First-principles data

Compound  Case  Method  Remark  net number of Si atoms deposited per unit area per cycle at 300 °C [atoms/nm²]  net number of Ti atoms deposited per unit area per cycle at 300 °C [atoms/nm²]  net number of Si atoms deposited per unit area per cycle at 400 °C [atoms/nm²]  net number of Ti atoms deposited per unit area per cycle at 400 °C [atoms/nm²]
thermal ALD of TiSi2 on silicon-terminated TiSi2(111) (C54 structure) with Ti(N(CH3)2)4 as the titanium precursor followed by SiH4 as the co-reactant  doses: 10 Pa for 2 s then 100 Pa for 10 s, with 5 s purges  a mean-field microkinetic model on rev-vdW-DF2 (worse than guessing on published processes)  this model missed its lab check; growth from the precursor alone may be false; the model has no sink for the precursor's carbon, so any that stays limits growth; saturation is unsure, as dense layers rebuild the surface; no growth of TiSi2, with solid SiC favoured; that may be false, as this functional puts deposition too far uphill; the precursor alone deposits more if its residues can form a compound  0.0056  0.00  0.029  0.015